Simulation summary

Q: What does PBEsol+DMFT give for an O-for-F substitution in TiNaRb2F6 in Fm-3m (on 1 of 24 sublattice sites)?
A: The largest long-lived d-shell local moment in the paramagnetic state is 0.974 μ_B and the maximum equal-time d-shell moment is 1.219 μ_B.

Q: What does PBEsol+DMFT give for SnNiCaGe2 in Fmm2?
A: The largest long-lived d-shell local moment in the paramagnetic state is 0.035 μ_B, the maximum equal-time d-shell moment is 0.956 μ_B and the quasiparticle mass renormalization is 1.066.